wurtzite Ga$_{0.75}$Sc$_{0.25}$N doped with 12.5% Lu on the cation sites (stress-free, one quasi-random Ga30Sc12Lu6N48 cell, single domain) was studied in LDA (remark: not checked against measurements), where its piezoelectric constant e33 equals 2.37 C/m², its piezoelectric constant e31 equals -0.65 C/m², its piezoelectric constant e15 equals -0.25 C/m² and its piezoelectric constant e31,f of a clamped film equals -2.25 C/m².
Within HSE06, interstitial O atom in the vicinity of the a-Al$_2$O$_3$/a-InGa$_3$Zn$_2$O$_8$ interface (2.9 Å into the amorphous Al2O3 from interface 2, bonded to 4 Al at charge +2, bonded to 3 Al at charge -2) (remark: one site in one model; a metastable level; the defect moves or rebonds away from this site; this method missed its lab check; includes rebonding) is found to have a mass-weighted displacement ΔQ between the charge states (+2/+1) of 5.6 amu^½ Å.
An In atom (neighbours O at 2.10, 2.13, 2.15, 2.18, 2.29 and 2.31 Å; nearest metal Zn at 3.10 Å; 4.4 Å from the defect) at an O vacancy holding one H (charge 0; as H on metal; the missing O was bonded to 1 In, 1 Ga and 1 Zn; nearest metals Ga at 1.6 Å, In at 1.8 Å, Ga at 2.6 Å, Ga at 3.5 Å and Ga at 3.6 Å) in InGaZnO$_4$ with an amorphous structure was studied in HSE06 on r2SCAN geometries (remark: a learned potential made the glass; the structure isn't a minimum in HSE06; this form is never the stable one in HSE06), where its net s spin on the atom (in its PAW sphere) equals 0.002 electrons, its net p spin on the atom (in its PAW sphere) equals 0.000 electrons and its net d spin on the atom (in its PAW sphere) equals 0.001 electrons.
Within r2SCAN ΔSCF on r2SCAN+rVV10 geometries, a Cl atom (bonded to Si of the surface) of reacted HCl (split into Cl (on Si) and H (on N)) on pristine (0001) facet of β-phase Si$_3$N$_4$ (coverage 0.67 per nm²) (remark: its lab check passed, but had no case like this; the surface is metastable, as it has a lower form; other products may be lower) is found to have a core-level Cl 2p3/2 binding energy (from the vacuum level of the adsorbate-free surface, calibrated to one measured line) of 204.93 eV.
the reaction CH2CH* → C2H2* + H* on Pt(111) was studied in r2SCAN+rVV10//rev-vdW-DF2 (remark: the same calculation in rev-vdW-DF2 missed its lab check), where its activation barrier from the adsorbed reactant equals 0.69 eV.
A Zn atom (bonded to 4 O at 1.93 to 2.04 Å) in non-crystalline In-Zn oxide of metal composition In:Zn = 1:3 (defect-free, quenched sample 3) was studied in r2SCAN with semicore states (remark: such values missed their lab check; a learned potential made the glass), where its quadrupole coupling C_Q of ⁶⁷Zn equals 23.8 MHz.
Within a mean-field microkinetic model on RPBE//rev-vdW-DF2 (worse than guessing on published processes), thermal ALD, film: MoSi$_2$, starting surface: tetragonal MoSi$_2$(112), Si-terminated, pulse sequence: MoCl$_5$, SiH$_4$, H$_2$ (doses: 10 Pa for 2 s then 100 Pa for 10 s then 100 Pa for 10 s, with 5 s purges) (remark: this model missed its lab check; some by-products' volatility is assumed; saturation is unsure, as dense layers rebuild the surface; etching; that may be false, as this functional puts deposition too far uphill; the amount may depend on the film's assumed reach) is found to have a net Mo growth per cycle (200 °C) of -4.6 atoms/nm², a net Si growth per cycle (200 °C) of -9.3 atoms/nm², a net Mo growth per cycle (300 °C) of -5.0 atoms/nm², a net Si growth per cycle (300 °C) of -10 atoms/nm², a net Mo growth per cycle (400 °C) of -5.0 atoms/nm² and a net Si growth per cycle (400 °C) of -10 atoms/nm².
Within r2SCAN+rVV10, one CO molecule in a-Si:H with 10 at.% H (H$_{12}$Si$_{108}$ model) (at one cell's bottleneck, in a ring of 11 Si atoms, centred 1.27 Å from the nearest atom of the undisturbed glass, closest contact C to H 2.22 Å, at the transition state) (remark: a learned potential made the glass; for the intact gas, which may also react with the glass; the gas is partly an ion, which semilocal DFT favours) is found to have a harmonic wavenumber of the guest with the glass held still (highest mode) of 1860 cm-1, a harmonic wavenumber of the guest with the glass held still (2nd highest mode) of 330 cm-1, a harmonic wavenumber of the guest with the glass held still (3rd highest mode) of 290 cm-1, a harmonic wavenumber of the guest with the glass held still (4th highest mode) of 220 cm-1 and a harmonic wavenumber of the guest with the glass held still (5th highest mode) of 160 cm-1.
The band of the rock of CH3 bonded to Si (mixed with the motion of the slab's own bonds; 16 modes per cell) on α-cristobalite SiO2(101) with 4.9 Si-CH3 per nm² (1.6 nm² cell) was studied in PBEsol (remark: not checked against measurements; less sure, as it couples to atoms that were held; rough, from few k-points), where its infrared intensity (per cell, summed over both in-plane directions) equals 3400 km/mol.
Within r2SCAN+rVV10, an adsorbed Pd monomer on the p(2×2) buckled-dimer phase of clean Si(100) (remark: this method missed its lab check on metal adatoms) is found to have an adsorption energy from the free atom (negative if bound) of -4.341 eV.
δ-hafnium(III) nitride was studied in HSE06 (remark: not checked against measurements), where its ballistic conductance per area (across the (001) plane) equals 1.07 ×10¹⁵ S/m², its ballistic conductance per area (across the (110) plane) equals 1.15 ×10¹⁵ S/m², its ballistic conductance per area (across the (111) plane) equals 1.18 ×10¹⁵ S/m² and its ballistic conductance per area (mean over all planes) equals 1.13 ×10¹⁵ S/m².
Within transition-state theory on r2SCAN+rVV10, methanethiol adsorbed on pristine Cu(111) (0.88 nm² cell) is found to have a Arrhenius activation energy of molecular desorption (250 °C) of 0.76 eV, a log10 of the prefactor of molecular desorption in s⁻¹ (250 °C) of 16.0, a log10 of the rate constant of molecular desorption in s⁻¹ (150 °C) of 6.9, a log10 of the rate constant of molecular desorption in s⁻¹ (250 °C) of 8.7, a log10 of the rate constant of molecular desorption in s⁻¹ (350 °C) of 9.8 and a log10 of the rate constant of molecular desorption in s⁻¹ (450 °C) of 10.6.
Within HSE06 on r2SCAN geometries, an In atom (bonded to 4 O; 3.52 Å from the defect) at an O vacancy (charge 0; the missing O was bonded to 1 In, 1 Ga and 1 Zn; nearest metals Ga at 1.4 Å, In at 1.8 Å, Zn at 2.5 Å, In at 3.5 Å and In at 3.5 Å) in non-crystalline In–Ga–Zn oxide with [In]:[Ga]:[Zn] = 1:1:4 (remark: such values missed their lab check, which had only other elements; a learned potential made the glass) is found to have a quadrupole coupling C_Q of ¹¹⁵In of 298 MHz.
An O atom (of a hydroxyl; neighbours In at 2.23 Å (which has 5 O), In at 2.26 Å (6 O), In at 2.31 Å (5 O); H at 0.995 Å; 1.0 Å from the defect) at interstitial H (charge +1; as a hydroxyl; nearest metals In at 2.6 Å, In at 2.6 Å, In at 2.7 Å, Ga at 2.8 Å and In at 3.0 Å) in non-crystalline In–Ga–Zn oxide with [In]:[Ga]:[Zn] = 4:2:3 (1 eV broadening, energy scale calibrated to ZnO's measured peak) was studied in LAK with a full core hole on r2SCAN geometries (remark: such values missed their lab check; a learned potential made the glass), where its onset of the O K-edge absorption (where the cross-section reaches 0.25 Mb) equals 533.17 eV, its centroid of the O K-edge absorption (over 528 to 548 eV) equals 539.32 eV, its peak energy of the O K-edge absorption (1st of 3 peaks) equals 534.3 eV, its peak energy of the O K-edge absorption (2nd of 3 peaks) equals 537.5 eV and its peak energy of the O K-edge absorption (3rd of 3 peaks) equals 545.3 eV.
gaseous YH (name: yttrium monohydride) was studied in ωB97M-V//ωB97X-D3(BJ), where its change in the cation's energy on relaxing from the neutral's geometry equals -0.02 eV and its change in the anion's energy on relaxing from the neutral's geometry equals -0.11 eV.
Within r2SCAN+rVV10, the 180° DW on (010) in o-HfO$_2$ (Pca21) (with the tetragonal pattern reversed and the polar layers in register, which is locally Pbca) is found to have a mean bond length of Hf (inside a domain) of 2.143 Å, a mean bond length of Hf (at the wall) of 2.142 Å and a mean bond length of Hf (at the moving wall's transition state) of 2.180 Å.